Q: What does DFT-PBE give for HfO3Pb [No. 62]?
A: The energy relative to the Pm-3m structure is -26.82 meV/atom.